First-principles data

RPBE//r2SCAN+rVV10 predicts that the etch step (*O)4Si + HF(g) + H2O(g) → (*O)3SiF + *OH + H2O(g) (HF breaking the Si-O back bond, with H2O as the proton's relay) on bare α-quartz SiO2(0001), closed by siloxane bridges (cell area 1.44 nm²) (remark: not checked against measurements) has a co-adsorption energy of both molecules before reaction (negative if bound) of -0.25 eV and a reaction energy (from the separated reactants to the separated products, at the best site found) of -0.88 eV.
rev-vdW-DF2//r2SCAN+rVV10 gives the etch step (*N)2SiF2 + HF(g) + NH3(g) → (*N)SiF3 + *NH + NH3(g) (HF breaking the Si-N back bond, with NH3 as the proton's relay; once the site has reacted with 1 HF) on amorphous Si3N4 slab bearing 4.3 NH2 and 4.3 NH per square nanometer of surface (Si site, starting coordination 2 F (1.59, 1.61 Å) + 2 N (1.73, 1.75 Å), rupture of the 1.75 Å bond, lateral cell area 1.16 nm²) (remark: not checked against measurements; one patch of a glass that a learned potential made; one site of one small amorphous model; the surface is metastable, as it has a lower form) a co-adsorption energy of both molecules before reaction (negative if bound) of -1.21 eV.
r2SCAN+rVV10 gives the etch step (*Si)2(*SiH)GeF + HF(g) + H2O(g) → (*Si)(*SiH)GeF2 + *SiH + H2O(g) (HF breaking the Ge-Si back bond, with H2O as the proton's relay; Ge in place of the reacting Si atom) on mono-H-terminated Si(100)-(2×1) (one H bonded to each dimer atom) (1.18 nm² supercell) (remark: not checked against measurements) a co-adsorption energy of both molecules before reaction (negative if bound) of -1.05 eV, a reaction energy (from the separated reactants to the separated products) of -0.07 eV, a reaction energy (from the separated reactants to the adsorbed products, before desorption) of -0.54 eV and a desorption energy of the gaseous product of 0.47 eV.
ωB97M-V//r2SCAN+rVV10 predicts that the etch step *Al + *OH + HF(g) + NH3(g) → *Al-F + H2O(g) + NH3(g) (HF turning OH into H2O, with NH3 as the proton's relay) on a-Al2O3 with 7.2 OH/nm² (1.11 nm² supercell) (remark: not checked against measurements; one patch of a glass that a learned potential made; the surface is metastable, as it has a lower form) has a co-adsorption energy of both molecules before reaction (negative if bound) of -1.52 eV, a reaction energy (from the separated reactants to the separated products) of -0.62 eV, a reaction energy (from the separated reactants to the adsorbed products, before desorption) of -1.69 eV and a desorption energy of both gaseous products of 1.07 eV.
RPBE//r2SCAN+rVV10 gives the etch step (*Ge)GeF3 + HF(g) + H2O(g) → *GeH + GeF4(g) + H2O(g) (HF breaking the last Ge-Ge back bond, with H2O as the proton's relay; once the site has reacted with 2 HF) on (2×1)-reconstructed Ge(100) surface with each dimer atom capped by a single H (cell area 1.28 nm²) (remark: not checked against measurements) a co-adsorption energy of both molecules before reaction (negative if bound) of -0.40 eV.
r2SCAN+rVV10 predicts that the etch step (*Ge)(*GeH)(*Si)SiF + HF(g) + H2O(g) → (*Ge)(*Si)SiF2 + *GeH2 + H2O(g) (HF breaking the Si-Ge dimer bond, with H2O as the proton's relay) on Si0.5Ge0.5(100)-(2×1), with one H on each dimer atom (at a site where one Si atom starts bonded to F at 1.61, Si at 2.36, Ge at 2.39, Ge at 2.45 Å, 1.22 nm² cell) (remark: not checked against measurements; one random arrangement of the alloy) has a co-adsorption energy of both molecules before reaction (negative if bound) of -0.90 eV, a reaction energy (from the separated reactants to the separated products) of -1.53 eV, a reaction energy (from the separated reactants to the adsorbed products, before desorption) of -1.75 eV and a desorption energy of the gaseous product of 0.22 eV.
r2SCAN+rVV10 gives the etch step *HfF4 + *O + HF(g) + H2O(g) → *HfF4-F + *O-H + H2O(g) (HF splitting its H-F bond over HfF4 and O, with H2O as the proton's relay) on amorphous HfO2 film surface carrying 6.7 fluorine atoms per nm² (initial bond lengths at one Hf site: Hf–O 1.96, 2.03, 2.03 Å, Hf–F 2.16, 2.18, 2.25, 2.43 Å, cell area 1.19 nm²) (remark: not checked against measurements; one patch of a glass that a learned potential made; one site of one small amorphous model; the surface is metastable, as it has a lower form) a co-adsorption energy of both molecules before reaction (negative if bound) of -2.09 eV.